Crystal  Space group  Case  Theory  Result  measured
Ba3Ti2O7 (barium titanium oxide)  Fmm2  (010) face  r2SCAN meta-GGA  surface energy 0.4 J/m²  -
Sr4H7 (strontium hydride)  P-43m  -  r2SCAN meta-GGA  density 2.93 g/cm³; energy above competing phases 55 meV/atom; cohesive energy 2.72 eV/atom; states at Fermi level 0.17 per eV per atom  -
(041) Zr2CuGeSi3 surface  Cmcm  -  r2SCAN meta-GGA  surface energy 1.7 J/m²  -
filled Re3B-type V3PN  -  -  r2SCAN meta-GGA  bulk modulus 248 GPa  -
Hf2Ni3Si (hafnium nickel silicide)  P6_3/mmc  -  r2SCAN meta-GGA  density 11.36 g/cm³; energy above competing phases 50 meV/atom; cohesive energy 5.88 eV/atom; states at Fermi level 0.72 per eV per atom  -
Ge2SeS  P-1  -  r2SCAN+rVV10  density 4.74 g/cm³; energy above competing phases 30 meV/atom; cohesive energy 3.72 eV/atom  -
CaH2  Fm-3m  -  r2SCAN meta-GGA  density 1.76 g/cm³; energy above competing phases 27 meV/atom; cohesive energy 2.90 eV/atom  CaH2 (Pnma): density = 1.9 g/cm³ (298 K), cohesive energy = 2.75 eV per atom
CuAl2-type Ta2Ni  I4/mcm  -  r2SCAN meta-GGA  magnetic moment 0.0 μB per atom  -